Relaxed structures from a DFT study of interstitial Na at the Cd core of the 30° Shockley partial in CdTe (F-43m)

They can include metastable forms and reference structures, such as a clean host or a free molecule. Learned potentials proposed many of the starting structures, and made any amorphous part.

The defect in the dipole's cell (Cd288NaTe288, charge +1), relaxed in r2SCAN:
577
Lattice="24.8616 -22.7179 1.0841 23.4425 22.7179 -1.3517 0 0 18.5481" pbc="T T T"
Cd 33.177 11.88 -0.668
Te 30.521 10.886 -0.553
Cd 17.085 11.748 -0.558
Te 17.12 14.623 -0.562
Te 19.813 7.054 -0.49
Te 27.888 7.088 -0.455
Cd 30.54 8.065 -0.529
Te 22.479 10.842 -0.488
Cd 25.156 11.798 -0.489
Te 25.174 14.637 -0.465
Cd 19.821 15.545 -0.474
Cd 27.853 15.611 -0.508
Cd 27.953 4.26 -0.356
Cd 22.487 7.995 -0.448
Te 19.872 18.402 -0.403
Te 27.896 18.443 -0.424
Cd 22.578 19.371 -0.38
Te 30.896 -0.509 -0.123
Cd 17.449 0.372 -0.054
Cd 25.518 0.469 -0.131
Cd 33.502 0.515 -0.109
Te 28.409 -4.27 0.075
Te 20.356 -4.249 0.127
Cd 23.011 -3.31 0.062
Te 33.903 -8.049 0.248
Te 36.608 -4.236 0.221
Cd 31.07 -3.342 0.154
Te 17.766 -8.032 0.342
Cd 36.597 -7.172 0.324
Cd 15.044 -3.244 0.342
Cd 12.418 -7.071 0.611
Te 9.739 -8.028 0.729
Te 12.4 -4.278 0.687
Cd 39.392 -3.536 0.767
Cd 7.137 -3.281 0.846
Te 47.577 -0.502 0.848
Te 39.568 -0.563 0.89
Cd 44.941 0.477 0.903
Te 7.23 -0.449 0.962
Cd 4.596 0.498 1.085
Te 4.868 3.331 1.324
Cd 7.593 4.247 1.336
Cd 39.951 4.403 1.317
Te 7.65 7.102 1.442
Te 39.93 7.194 1.401
Cd 37.248 0.779 1.609
Te 13.118 3.176 1.617
Te 37.255 3.524 1.637
Cd 10.369 7.963 1.555
Cd 34.532 8.146 1.626
Te 34.532 10.949 1.641
Cd 13.064 11.758 1.647
Te 15.761 7.031 1.736
Cd 15.776 4.161 1.785
Te 31.903 7.113 1.783
Cd 18.44 7.968 1.819
Te 18.441 10.831 1.768
Te 26.505 10.863 1.828
Cd 21.125 11.766 1.827
Cd 29.174 11.834 1.77
Te 21.155 14.619 1.843
Te 29.182 14.661 1.803
Te 21.267 3.299 1.937
Cd 31.931 4.296 1.869
Te 23.86 7.076 1.877
Cd 26.525 8.029 1.862
Cd 23.842 15.578 1.856
Te 23.891 18.42 1.934
Cd 26.582 19.399 1.901
Cd 13.598 0.304 1.988
Te 29.311 3.292 1.968
Cd 23.929 4.237 1.972
Te 26.882 -0.492 2.194
Te 34.886 -0.495 2.225
Cd 21.51 0.471 2.177
Cd 29.524 0.471 2.18
Te 18.874 -0.486 2.26
Cd 24.402 -18.442 2.435
Te 24.376 -4.257 2.387
Cd 27.038 -3.325 2.385
Te 21.708 -19.418 2.504
Te 24.468 -15.608 2.524
Cd 27.159 -14.66 2.499
Te 27.173 -11.817 2.524
Cd 29.86 -10.894 2.543
Te 21.781 -8.026 2.542
Te 29.847 -8.041 2.499
Cd 24.451 -7.09 2.487
Te 32.497 -4.273 2.454
Cd 35.171 -3.357 2.518
Cd 19.007 -3.308 2.453
Cd 19.181 -14.606 2.617
Te 35.24 -11.88 2.626
Cd 21.823 -10.851 2.566
Cd 32.53 -7.141 2.565
Te 16.37 -4.284 2.626
Te 19.146 -11.794 2.662
Te 37.941 -8.071 2.668
Cd 16.421 -7.091 2.669
Cd 13.773 -10.843 2.844
Te 13.755 -8.037 2.911
Cd 40.653 -7.238 2.867
Te 40.752 -4.356 3.028
Cd 43.463 -3.37 3.02
Cd 11.124 -3.277 3.033
Cd 8.412 -7.073 3.056
Te 8.44 -4.256 3.145
Te 43.583 -0.521 3.208
Te 11.188 -0.474 3.326
Cd 8.578 0.532 3.261
Cd 40.989 0.524 3.258
Te 3.259 -0.477 3.394
Cd 0.616 0.48 3.444
Te 41.178 3.322 3.612
Te 8.947 3.342 3.662
Cd 38.588 8.131 3.736
Cd 11.718 4.168 3.866
Te 11.698 7.038 3.898
Te 35.903 7.221 3.931
Cd 35.847 4.433 3.972
Te 14.406 10.817 3.979
Cd 33.178 11.881 3.969
Te 17.212 3.279 4.147
Cd 14.396 7.936 4.052
Cd 30.541 8.064 4.104
Te 22.48 10.846 4.148
Te 30.521 10.886 4.083
Cd 17.095 11.729 4.096
Cd 25.156 11.8 4.147
Te 17.136 14.595 4.106
Cd 27.854 15.613 4.128
Te 33.286 3.32 4.195
Cd 19.879 4.217 4.244
Te 19.816 7.066 4.151
Te 27.889 7.086 4.181
Cd 22.491 8.001 4.191
Te 25.175 14.64 4.17
Cd 19.826 15.542 4.167
Te 27.897 18.445 4.208
Te 25.306 3.296 4.301
Cd 27.953 4.257 4.28
Te 19.895 18.397 4.257
Cd 22.593 19.37 4.267
Te 14.904 -0.504 4.498
Te 22.877 -0.481 4.504
Te 30.876 -0.512 4.516
Cd 25.524 0.469 4.502
Cd 33.476 0.521 4.534
Cd 17.525 0.468 4.582
Te 25.705 -19.405 4.748
Cd 28.407 -18.446 4.73
Te 28.421 -4.267 4.707
Cd 23.02 -3.31 4.702
Cd 20.432 -18.429 4.833
Te 28.486 -15.602 4.815
Cd 31.188 -14.682 4.849
Cd 23.153 -14.646 4.848
Cd 25.831 -10.874 4.842
Te 25.804 -8.035 4.807
Cd 28.479 -7.111 4.811
Te 20.368 -4.259 4.771
Te 36.613 -4.224 4.85
Cd 31.092 -3.35 4.757
Te 20.469 -15.606 4.927
Te 23.151 -11.815 4.881
Te 31.208 -11.825 4.864
Cd 33.909 -10.937 4.946
Te 33.91 -8.06 4.884
Cd 20.432 -7.082 4.865
Cd 15.026 -3.281 4.943
Cd 17.804 -10.852 4.991
Te 17.771 -8.039 4.983
Cd 36.587 -7.117 4.971
Te 15.123 -11.782 5.15
Cd 12.419 -7.081 5.247
Te 12.394 -4.278 5.347
Cd 39.305 -3.388 5.283
Te 9.737 -8.026 5.367
Cd 7.139 -3.285 5.473
Te 39.571 -0.509 5.533
Te 47.577 -0.502 5.487
Cd 44.939 0.47 5.545
Te 7.245 -0.452 5.585
Cd 4.61 0.5 5.718
Cd 12.491 0.298 5.827
Te 4.878 3.332 5.959
Cd 7.609 4.243 5.994
Cd 39.953 4.388 5.953
Te 39.931 7.184 6.037
Te 7.656 7.099 6.087
Cd 37.219 0.773 6.204
Te 13.033 3.164 6.185
Cd 10.379 7.947 6.238
Te 37.252 3.522 6.27
Cd 34.534 8.143 6.258
Te 34.533 10.948 6.276
Cd 13.061 11.773 6.283
Cd 15.743 4.064 6.443
Te 15.738 6.964 6.378
Te 31.901 7.119 6.421
Te 18.44 10.796 6.416
Cd 29.173 11.831 6.406
Te 29.178 14.658 6.44
Cd 31.93 4.302 6.505
Te 23.864 7.077 6.514
Cd 18.409 7.93 6.464
Cd 26.529 8.029 6.498
Te 26.504 10.863 6.464
Cd 21.119 11.752 6.467
Te 21.158 14.606 6.484
Cd 23.843 15.571 6.495
Cd 26.596 19.398 6.54
Te 21.275 3.299 6.58
Te 29.312 3.291 6.606
Cd 23.935 4.239 6.61
Te 23.907 18.415 6.575
Te 26.876 -0.492 6.835
Cd 21.522 0.47 6.811
Cd 29.518 0.469 6.822
Te 18.887 -0.478 6.892
Te 34.873 -0.506 6.853
Te 24.384 -4.256 7.026
Cd 27.049 -3.326 7.017
Te 21.708 -19.423 7.141
Cd 24.399 -18.443 7.072
Cd 27.157 -14.659 7.134
Te 29.847 -8.04 7.133
Cd 24.452 -7.089 7.124
Te 32.493 -4.273 7.084
Cd 35.175 -3.376 7.133
Cd 18.99 -3.305 7.072
Te 24.468 -15.609 7.159
Te 27.172 -11.816 7.159
Cd 21.824 -10.851 7.205
Cd 29.858 -10.892 7.176
Te 21.783 -8.026 7.184
Cd 32.53 -7.137 7.188
Cd 19.179 -14.609 7.255
Te 35.244 -11.889 7.274
Te 19.147 -11.796 7.302
Te 37.942 -8.063 7.298
Cd 16.421 -7.075 7.298
Te 16.356 -4.272 7.257
Cd 13.772 -10.839 7.48
Te 13.757 -8.033 7.55
Cd 40.639 -7.175 7.489
Te 40.705 -4.301 7.567
Cd 43.42 -3.367 7.649
Cd 8.405 -7.072 7.694
Cd 11.083 -3.217 7.664
Te 8.422 -4.258 7.784
Te 43.586 -0.519 7.853
Cd 8.643 0.425 7.901
Cd 40.983 0.521 7.85
Te 3.268 -0.477 8.025
Cd 0.623 0.48 8.077
Te 11.232 -0.487 8.157
Te 8.928 3.279 8.31
Te 41.184 3.318 8.252
Cd 38.59 8.132 8.367
Cd 11.702 4.024 8.524
Cd 35.849 4.435 8.596
Te 11.707 6.945 8.55
Te 35.903 7.224 8.566
Te 14.4 10.811 8.61
Cd 33.175 11.884 8.599
Cd 14.377 7.929 8.674
Cd 30.54 8.064 8.743
Te 30.52 10.886 8.72
Cd 17.087 11.736 8.721
Te 17.129 14.605 8.717
Te 17.201 3.227 8.792
Te 33.288 3.323 8.832
Te 19.814 7.052 8.789
Te 27.888 7.086 8.819
Cd 22.488 7.994 8.826
Te 22.48 10.841 8.788
Cd 25.156 11.798 8.786
Te 25.175 14.637 8.811
Cd 19.822 15.541 8.799
Cd 27.854 15.612 8.766
Te 25.308 3.296 8.941
Cd 19.852 4.2 8.876
Cd 27.955 4.258 8.916
Te 19.894 18.397 8.87
Te 27.896 18.444 8.854
Cd 22.593 19.37 8.896
Te 14.863 -0.553 8.96
Te 22.874 -0.479 9.148
Cd 25.522 0.468 9.145
Te 30.882 -0.511 9.156
Cd 17.449 0.372 9.22
Cd 33.482 0.524 9.153
Te 28.426 -4.266 9.345
Cd 23.011 -3.31 9.333
Te 25.707 -19.405 9.383
Cd 28.409 -18.447 9.362
Te 28.483 -15.602 9.45
Te 25.808 -8.035 9.444
Cd 28.483 -7.111 9.445
Te 20.355 -4.249 9.4
Cd 31.099 -3.351 9.386
Cd 20.432 -18.429 9.468
Cd 31.181 -14.675 9.481
Cd 23.157 -14.646 9.485
Te 23.154 -11.815 9.518
Te 31.207 -11.819 9.498
Cd 25.834 -10.874 9.479
Te 33.909 -8.046 9.516
Cd 20.428 -7.072 9.501
Te 36.613 -4.219 9.489
Te 20.472 -15.606 9.563
Cd 33.903 -10.917 9.573
Cd 17.803 -10.845 9.625
Te 17.766 -8.032 9.616
Cd 36.591 -7.111 9.597
Cd 15.043 -3.243 9.616
Te 15.123 -11.78 9.785
Cd 12.418 -7.07 9.884
Cd 39.316 -3.387 9.859
Te 9.737 -8.025 10.001
Te 12.399 -4.277 9.961
Cd 7.137 -3.28 10.122
Te 47.587 -0.502 10.123
Te 39.579 -0.507 10.159
Te 7.23 -0.449 10.236
Cd 44.95 0.472 10.176
Cd 4.597 0.5 10.358
Te 4.868 3.332 10.597
Cd 7.593 4.249 10.61
Cd 39.955 4.395 10.58
Te 7.652 7.104 10.715
Te 39.932 7.189 10.672
Cd 37.235 0.781 10.832
Cd 10.37 7.968 10.829
Te 13.118 3.177 10.891
Te 37.253 3.529 10.901
Cd 34.526 8.159 10.882
Te 34.53 10.96 10.909
Cd 13.064 11.771 10.917
Te 15.762 7.032 11.009
Cd 29.175 11.835 11.044
Cd 15.776 4.162 11.059
Cd 31.93 4.299 11.141
Te 31.902 7.117 11.059
Cd 18.44 7.969 11.098
Cd 26.527 8.029 11.135
Te 18.442 10.831 11.052
Te 26.507 10.863 11.102
Cd 21.126 11.767 11.103
Te 21.156 14.62 11.121
Te 29.183 14.662 11.078
Cd 23.843 15.578 11.132
Te 21.268 3.299 11.213
Te 29.312 3.293 11.245
Cd 23.929 4.238 11.245
Te 23.861 7.077 11.151
Te 23.891 18.421 11.217
Cd 26.582 19.4 11.18
Cd 13.598 0.305 11.262
Te 18.875 -0.485 11.534
Te 26.887 -0.49 11.474
Te 34.888 -0.5 11.485
Cd 21.51 0.471 11.451
Cd 29.53 0.471 11.461
Cd 27.038 -3.324 11.644
Cd 24.405 -18.442 11.709
Te 24.377 -4.256 11.657
Te 32.502 -4.271 11.721
Cd 19.007 -3.307 11.726
Te 21.714 -19.421 11.777
Te 24.471 -15.608 11.797
Cd 27.161 -14.659 11.773
Te 27.175 -11.816 11.797
Cd 21.824 -10.851 11.839
Cd 29.862 -10.893 11.815
Te 21.782 -8.026 11.815
Te 29.849 -8.04 11.771
Cd 24.451 -7.09 11.758
Cd 32.532 -7.139 11.824
Cd 35.182 -3.368 11.767
Cd 19.18 -14.606 11.887
Te 35.242 -11.875 11.897
Te 19.147 -11.794 11.935
Te 37.941 -8.06 11.932
Cd 16.422 -7.089 11.942
Te 16.371 -4.282 11.899
Cd 13.773 -10.84 12.116
Cd 40.646 -7.204 12.117
Te 40.742 -4.318 12.136
Te 13.755 -8.034 12.185
Cd 8.412 -7.072 12.33
Cd 43.461 -3.371 12.277
Cd 11.124 -3.276 12.307
Te 8.44 -4.256 12.42
Cd 41.021 0.537 12.42
Te 43.603 -0.523 12.492
Cd 8.578 0.533 12.536
Te 11.188 -0.473 12.6
Te 3.262 -0.477 12.67
Cd 0.62 0.481 12.72
Te 8.947 3.343 12.936
Te 41.184 3.32 12.883
Cd 38.594 8.136 13.002
Cd 11.718 4.171 13.14
Cd 35.827 4.476 13.195
Te 11.7 7.042 13.172
Te 35.897 7.257 13.195
Te 14.408 10.823 13.248
Cd 33.179 11.882 13.243
Cd 14.398 7.94 13.323
Te 17.212 3.28 13.421
Te 19.817 7.067 13.428
Cd 30.541 8.067 13.379
Te 22.481 10.847 13.424
Te 30.522 10.889 13.358
Cd 17.09 11.755 13.367
Cd 25.158 11.801 13.422
Te 17.123 14.628 13.368
Te 25.175 14.64 13.446
Cd 19.824 15.546 13.44
Cd 27.855 15.613 13.403
Te 33.291 3.319 13.472
Cd 19.879 4.218 13.52
Te 27.89 7.088 13.455
Cd 22.493 8.002 13.466
Te 19.87 18.403 13.531
Te 27.897 18.445 13.485
Cd 22.576 19.37 13.543
Te 25.306 3.297 13.576
Cd 27.952 4.26 13.553
Te 14.904 -0.503 13.772
Te 22.878 -0.48 13.779
Te 30.898 -0.502 13.802
Cd 25.523 0.471 13.776
Cd 33.503 0.518 13.78
Cd 17.525 0.469 13.856
Te 25.707 -19.404 14.024
Cd 28.409 -18.445 14.005
Te 20.369 -4.258 14.044
Te 28.405 -4.268 13.977
Cd 23.021 -3.31 13.973
Cd 31.067 -3.343 13.989
Cd 20.437 -18.426 14.101
Te 28.488 -15.601 14.089
Cd 31.191 -14.679 14.122
Cd 23.155 -14.646 14.12
Te 31.212 -11.822 14.137
Cd 25.831 -10.875 14.114
Te 25.802 -8.035 14.08
Cd 20.434 -7.08 14.138
Cd 28.478 -7.114 14.078
Te 36.635 -4.201 14.142
Te 20.47 -15.603 14.198
Te 23.151 -11.814 14.154
Cd 33.913 -10.933 14.216
Te 33.916 -8.051 14.152
Cd 36.597 -7.118 14.235
Cd 15.028 -3.28 14.217
Cd 17.806 -10.848 14.262
Te 17.772 -8.036 14.256
Te 15.125 -11.777 14.422
Cd 39.397 -3.423 14.398
Cd 12.42 -7.08 14.521
Te 9.738 -8.025 14.641
Te 12.395 -4.277 14.621
Cd 7.14 -3.285 14.749
Te 39.557 -0.469 14.776
Te 47.58 -0.503 14.764
Cd 44.948 0.482 14.822
Te 7.246 -0.452 14.86
Cd 4.611 0.5 14.994
Cd 12.492 0.299 15.101
Te 4.879 3.332 15.234
Cd 39.969 4.402 15.215
Cd 37.192 0.911 15.323
Cd 7.61 4.244 15.268
Te 39.935 7.195 15.308
Te 7.657 7.1 15.361
Te 13.034 3.166 15.458
Te 37.235 3.619 15.521
Cd 10.379 7.948 15.512
Cd 34.532 8.147 15.537
Te 34.533 10.951 15.552
Cd 13.064 11.762 15.555
Cd 15.744 4.066 15.717
Te 15.738 6.968 15.651
Te 31.902 7.119 15.696
Cd 18.408 7.94 15.736
Te 18.436 10.809 15.684
Te 26.506 10.863 15.739
Cd 21.118 11.755 15.74
Cd 29.174 11.832 15.682
Te 29.179 14.658 15.715
Cd 31.928 4.305 15.777
Te 23.864 7.078 15.788
Cd 26.529 8.03 15.773
Te 21.154 14.611 15.757
Cd 23.84 15.572 15.769
Te 23.896 18.416 15.849
Cd 26.588 19.397 15.814
Te 21.275 3.299 15.854
Te 29.311 3.295 15.88
Cd 23.934 4.24 15.884
Te 26.879 -0.489 16.109
Te 34.947 -0.527 16.141
Cd 21.52 0.469 16.084
Cd 29.519 0.474 16.1
Te 18.885 -0.478 16.165
Cd 24.401 -18.442 16.347
Te 24.381 -4.255 16.3
Cd 18.992 -3.305 16.346
Cd 27.043 -3.322 16.291
Te 21.707 -19.414 16.417
Te 24.466 -15.608 16.434
Cd 27.156 -14.663 16.408
Te 27.167 -11.82 16.433
Cd 29.853 -10.904 16.449
Te 29.832 -8.052 16.407
Cd 24.452 -7.089 16.398
Te 32.397 -4.307 16.359
Cd 35.039 -3.488 16.372
Cd 19.185 -14.602 16.526
Te 35.244 -11.886 16.548
Cd 21.826 -10.849 16.478
Te 21.783 -8.024 16.458
Cd 32.52 -7.182 16.458
Te 16.358 -4.272 16.531
Te 19.149 -11.791 16.575
Te 37.946 -8.066 16.563
Cd 16.422 -7.075 16.572
Cd 13.773 -10.838 16.753
Te 13.758 -8.033 16.824
Cd 40.634 -7.156 16.757
Te 40.649 -4.253 16.838
Cd 43.403 -3.359 16.924
Cd 11.084 -3.216 16.938
Cd 8.408 -7.074 16.97
Na 37.867 -1.944 16.987
Te 8.424 -4.26 17.058
Te 43.576 -0.513 17.122
Cd 40.985 0.538 17.138
Cd 8.644 0.425 17.175
Te 3.266 -0.478 17.3
Te 11.233 -0.486 17.431
Cd 0.623 0.48 17.355
Te 41.168 3.327 17.527
Te 8.929 3.28 17.584
Cd 38.592 8.133 17.642
Cd 11.702 4.025 17.798
Te 11.708 6.945 17.824
Te 35.904 7.227 17.845
Cd 35.833 4.44 17.898
Cd 14.378 7.928 17.948
Te 14.401 10.811 17.884
Te 17.2 3.228 18.066
Te 33.284 3.31 18.101
Cd 19.851 4.201 18.148
Te 14.864 -0.554 18.234
Te 25.307 3.296 18.214
Te 22.872 -0.48 18.421
Cd 28.409 -18.448 18.637
Te 25.707 -19.406 18.659
Cd 20.427 -18.428 18.744
Te 28.482 -15.603 18.724
Te 25.804 -8.037 18.719
Cd 28.479 -7.116 18.725
Te 20.468 -15.605 18.837
Cd 31.18 -14.677 18.756
Cd 23.155 -14.648 18.759
Te 23.152 -11.816 18.793
Te 31.205 -11.821 18.773
Cd 25.832 -10.876 18.754
Cd 20.427 -7.072 18.776
Cd 33.903 -10.925 18.851
Cd 17.803 -10.845 18.9
Te 15.123 -11.78 19.059
